DFT results

DFT-PBEsol gives potassium strontium tin telluride (K2SrSnTe4) [I-42m] (uniaxially strained by -1.5% along [100]) a V/N of 35 Å3/atom.
DFT-r2SCAN predicts that CdSiGeO5 [C2/c] has a static dielectric constant ε_0 of 11.
r2SCAN+D3(BJ) predicts that Ba3GeS5 [P-43m] (remark: doubtful: it includes the strain energy of another functional's geometry) has a ΔE_f of -1.9 eV per atom.
PET-OMat-S (machine-learned potential) predicts that copper nickel tin oxide (Cu2NiSnO4) [P2/m] (remark: without LO-TO splitting) has a highest Γ-point phonon frequency of 654 cm^-1.